DFT results

gallium mononitride (GaN), complex of a Sn atom occupying a Ga lattice site and an Al atom occupying a Ga lattice site, net charge +1 e by r²SCAN => q_Bader(N) for one atom 3.5 Å from the defect center -1.60 e, average Bader charge of 2 Ga atoms 3.5 Å from the defect center 1.62 e, q_Bader(N) for one atom 3.6 Å from the defect center -1.62 e, average Bader charge of 4 Ga atoms 4.2 Å from the defect center 1.62 e, q_Bader(Ga) for one atom 4.7 Å from the defect center 1.62 e
TiN(001)/m-HfO2(010)/TiN(001) stack with 7.5 extra O atoms per nm², N atom (bonded to 5 Ti at 1.95 to 2.42 Å; 2.9 Å from the defect's centre; 0.3 Å into the electrode from the electrode's outer plane) at O on N's site (0.3 Å into the electrode from the electrode's outer plane) in a stack by r²SCAN (remark: one small model of the interface) => N Bader charge (ground state) -1.56 e
BN (space group F-43m), Mg on B's site next to interstitial H, charge -2, atom: N with 3 B at 1.46 to 1.52 Å and 1 Mg at 1.85 Å, 1.9 Å from the defect by r²SCAN => net Bader charge on N in the ground state -2.24 e, Bader charge difference Δq of N (defective minus pristine crystal) -0.05 e
(0001)-oriented α-Al2O3 with its surface hydroxylated to 15.3 bridging OH per nm², N atom (in a molecule with no bond to the surface; bonded to 2 C and Hf; one of 4 alike) of intact adsorbed Hf(NEt2)4, coverage = 0.73/nm2 by r2SCAN on r2SCAN+rVV10 geometries => N Bader charge (ground state) -1.31 e, q_Bader(N) with the core hole (hole charge included) -1.20 e, adsorbate Bader electron gain in the core-hole state (overstates charge transfer) 0.08, highest minus lowest initial-state N 1s core-level shift (CLS) among like atoms 0.26 eV
wurtzite AlN (space group P63mc), Ge on Al's site next to Hf on Al's site, charge -2, atom: N with 3 Al at 1.78 to 1.95 Å and 1 Hf at 2.01 Å, 2.0 Å from the defect by r²SCAN => net Bader charge on N in the ground state -2.20 e, Bader charge difference Δq of N (defective minus pristine crystal) 0.21 e
uncovered, distorted (100) face of TaN in its cubic phase, N atom (in C2H6N; bonded to 2 C, and to Ta of the surface) of reacted Sn(NMe2)4 (split into C6H18N3Sn (on Ta) and C2H6N (on Ta)), coverage = 0.65/nm2 by r2SCAN on r2SCAN+rVV10 geometries (remark: the thin slab distorts; the surface is metastable, as it has a lower form; other products may be lower) => N Bader charge (ground state) -1.26 e, q_Bader(N) with the core hole (hole charge included) -1.19 e, adsorbate Bader electron gain in the core-hole state (overstates charge transfer) 0.54
bare W(110) surface, N atom (in C8H21N2Si; bonded to 2 C and Si) of reacted SiH2(NEt2)2 (split into C8H21N2Si (on W) and H (on W)), coverage = 0.67/nm2 by r2SCAN on r2SCAN+rVV10 geometries (remark: other products may be lower) => N Bader charge (ground state) -1.55 e, q_Bader(N) with the core hole (hole charge included) -1.34 e, adsorbate Bader electron gain in the core-hole state (overstates charge transfer) 0.60